Computed values

D024 TiPd3 in P63/mmc
functional: r2SCAN+SOC
density of states within about 0.4 eV of the Fermi level: 0.452 states/eV per atom

Mg1 S3 Zn2 in Pmn2$_{1}$, $\mathrm{P_{S}}$ (next to 1 Mg and 3 Zn), substitution level 1/12
functional: DFT (PBEsol)
remark: doubtful: the moment doesn't fit the electron count, so bands are partly filled on this k-mesh
net spin moment of the cell: 0.775 μB
largest spin moment on one atom: 0.217 μB

Al4 Ni2 Rh1 Ru1 in P4/mmm, $\mathrm{Co_{Ru}}$, substitution level 1/4
functional: TM
remark: doubtful
net spin moment of the cell: 1.968 μB

F6 Li1 Pd1 Rb1 (11-20) in P312, t$_{film}$ = 10.5 Å
functional: r2SCAN+D3(BJ)-ATM
surface energy: 1.0 J/m²

Al2 La3 in P4/mbm, $\mathrm{Ga_{Al}}$, with 25% gallium
functional: r2SCAN meta-GGA
remark: doubtful: differences from other cells or methods may come from unequal k-meshes, smearings or other settings
mean distance from the doped site to its nearest neighbour: 2.606 Å

Hf4 Rh5 Sc1 (110) in P4/mmm, t$_{film}$ = 9.2 Å
functional: HSE06 hybrid DFT
remark: doubtful: it includes the strain energy of another functional's geometry
surface energy: 1.4 J/m²

Zn4RuO6 in R-3c
functional: r2SCAN meta-GGA
spin polarisation near the Fermi level: -96.78 %
largest spin moment on one atom: 1.551 μB

Au3 Bi2 Sn2 (110) in C2/m, t$_{film}$ = 8.1 Å
functional: r2SCAN meta-GGA
work function: 4.1 eV

BaCrS2 in P4/nmm, (100) surface, 11.4 Å film
functional: r2SCAN+rVV10
density of states within about 0.2 eV of the Fermi level: 0.245 states/eV per atom
spin polarisation near the Fermi level: 100 %
largest spin moment on one atom: 3.615 μB

As4 W5 in I4/m
functional: HSE06 hybrid DFT
remark: doubtful: it includes the strain energy of another functional's geometry
energy of formation: -0.1 eV per atom

CaPbMo2O8 in I-4
functional: mBEEF
energy of formation: -2.4 eV per atom

Ag3 As1 Ca3 Sb2 (10-10) in P-62m, t$_{film}$ = 12.7 Å
functional: r2SCAN meta-GGA
work function: 3.1 eV

Fe1 Si2 Ti2 in P4/mbm
functional: HSE06 hybrid DFT
remark: doubtful: it includes the strain energy of another functional's geometry
energy of formation: -0.7 eV per atom

Cu2 Ge4 Hf1 Ti1 in P4mm, neutral $\mathrm{v_{Ti}}$, relative to the pure elements, supercell of 32 atoms
functional: MACE-MPA-0 (machine-learned potential)
defect formation energy: 2.4 eV

C3 Si2 Ta1 in Cm, neutral $\mathrm{v_{Si}}$ (site 4 of 4), relative to the pure elements, supercell of 36 atoms
functional: r2SCAN meta-GGA
defect formation energy: 2.6 eV

Cu1 Mo1 Ti1 in P4/nmm, $\mathrm{Hf_{Ti}}$, substitution level 1/8
functional: r2SCAN meta-GGA
lattice constant a: 3.150 Å
lattice constant c: 8.881 Å
mean distance from the doped site to its 9 nearest neighbours: 2.745 Å
change in volume per atom: 1.474 %

Ge1 Zr2 in I4/mcm
functional: MACE-MPA-0 (machine-learned potential)
shear modulus (Hill average): 74.23 GPa
Young's modulus (Hill average): 183.1 GPa
elastic constant C11: 202.7 GPa
elastic constant C12: 71.76 GPa
elastic constant C13: 73.79 GPa
elastic constant C33: 186.8 GPa

Al5 Ni1 Pt3 in P3m1
functional: MS-B86bl
density of states within about 0.2 eV of the Fermi level: 0.484 states/eV per atom

TiIrCoAl in F-43m, Cu substituting for Ir, 1 in 8
functional: DFT (PBEsol)
remark: doubtful: the average over energy may be far from the value at the Fermi level itself, and can even change the other way
spin polarisation near the Fermi level: 33.66 %

Au1 Ni1 Pd1 Sn2 (11-20) in P3m1, t$_{film}$ = 6.5 Å
functional: MACE-MPA-0 (machine-learned potential)
surface energy: 0.8 J/m²

CaCu4Si3 in P4/mmm, Bi substituting for Si (5-fold site), 1 in 12
functional: HSE06 hybrid DFT
density of states within about 0.4 eV of the Fermi level: 0.270 states/eV per atom

P1 S1 U1 in P4/nmm, $\mathrm{Cl_{S}}$, substitution level 1/8
functional: DFT (PBEsol)
density of states within about 0.4 eV of the Fermi level: 1.622 states/eV per atom
spin polarisation near the Fermi level: 61.15 %
net spin moment of the cell: 16.34 μB
largest spin moment on one atom: 1.715 μB

Hf2PdH2 in I4/mmm, neutral Hf vacancy, 25-atom cell
functional: HSE06 hybrid DFT
density of states within about 0.4 eV of the Fermi level: 0.389 states/eV per atom

Fe1 S6 Ta2 in Cm
functional: HSE06+D3
lattice constant a: 5.546 Å
lattice constant b: 9.604 Å
lattice constant c: 6.487 Å
density: 6.114 g/cm³
mean distance to the nearest neighbour: 2.333 Å
β of the conventional cell: 106.5 °

rhombohedral Po (10-10), t$_{film}$ = 6.9 Å
functional: N12-SX
computed band gap: 0.0 eV
experiment: bulk Po (β, simple rhombohedral, R-3m): band gap = 0 eV (metallic, no gap)

L12 ZrRh$_{3}$ in Pm-3m, $\mathrm{Na_{Zr}}$, substitution level 1/8
functional: DFT (PBEsol)
density of states within about 0.4 eV of the Fermi level: 0.941 states/eV per atom

Pt3 V1 (0001) in P6$_{3}$/mmc, t$_{film}$ = 6.7 Å
functional: HSE06 hybrid DFT
density of states within about 0.2 eV of the Fermi level: 0.474 states/eV per atom
spin polarisation near the Fermi level: -17.93 %
largest spin moment on one atom: 2.038 μB

As1 Sn3 Te2 (001) in C2/m, t$_{film}$ = 6.6 Å
functional: DFT (PBEsol)
computed band gap: 0.0 eV

F3 Pd1 Tl1 in Pm-3m, neutral $\mathrm{Tl_{Pd}}$, periodic cell with 40 atoms
functional: WC
density of states within about 0.4 eV of the Fermi level: 0.225 states/eV per atom

ordered In$_{0.5}$Ga$_{0.5}$Te, atomically thin sheet
functional: HISS
remark: doubtful
ionization potential: 6.0 eV

TaMoFe4, (10-10) film, about 8 Å thick
functional: v2-sregTM
density of states within about 0.2 eV of the Fermi level: 1.174 states/eV per atom
spin polarisation near the Fermi level: -13.45 %
largest spin moment on one atom: 2.416 μB

Cu1 Fe1 Sb1, (100) slab, ≈8 Å thick, Cu → Mn substitution at the outermost Cu sites
functional: DFT (PBEsol)
density of states within about 0.2 eV of the Fermi level: 0.592 states/eV per atom
spin polarisation near the Fermi level: -17.13 %
largest spin moment on one atom: 3.658 μB